| Formula | System | Theory | Remark | Result |
|---|---|---|---|---|
| 5-atom Cu cluster on α-SiO₂(101) (cristobalite) with a surface F density of 4.9 nm⁻² | most stable isomer not lying flat on the surface | r2SCAN+rVV10 | - | d_min(Cu-Cu) in the cluster 2.30 Å; shortest distance to a surface O atom 2.05 Å; cluster net charge from Bader analysis 0.09 e; cluster-projected net spin moment, Hirshfeld scheme 1.0 μB; adhesion energy of the cluster to the support, without cluster relaxation energy (positive = attractive) 0.90 eV |
| 3-atom Cu cluster on bare Si0.5Ge0.5(100), with buckled dimers (p(2×2)) | most stable isomer not lying flat on the surface | r2SCAN+rVV10 | may include a change of the surface itself; an atom lies within the surface | d_min(Cu-Cu) in the cluster 2.43 Å; shortest distance to a surface Si atom 2.26 Å; cluster net charge from Bader analysis 0.05 e; cluster-projected net spin moment, Hirshfeld scheme 0.0 μB; adhesion energy of the cluster to the support, without cluster relaxation energy (positive = attractive) 6.99 eV |
| Cu_3 cluster on the clean TiN(100) surface | most stable isomer not lying flat on the surface | r2SCAN+rVV10 | - | d_min(Cu-Cu) in the cluster 2.28 Å; shortest distance to a surface N atom 1.86 Å; cluster net charge from Bader analysis -0.03 e; cluster-projected net spin moment, Hirshfeld scheme 0.0 μB; adhesion energy of the cluster to the support, without cluster relaxation energy (positive = attractive) 3.87 eV |
| Cu3 cluster on Ru(0001) | lowest-energy 2D structure, lying flat | r2SCAN+rVV10 | - | d_min(Cu-Cu) in the cluster 2.50 Å; shortest distance to a surface Ru atom 2.51 Å; cluster net charge from Bader analysis 0.13 e; cluster-projected net spin moment, Hirshfeld scheme 0.0 μB; adhesion energy of the cluster to the support, without cluster relaxation energy (positive = attractive) 7.94 eV |